According to RPBE, Cl substituting for Al at the Σ3 (112)[1-10] symmetric tilt grain boundary in CsCl-type NiAl (one solute atom per 0.80 nm²) (remark: not checked against measurements) has a segregation energy from a substitutional site in bulk NiAl (negative if bound) (most stable site) of -0.65 eV.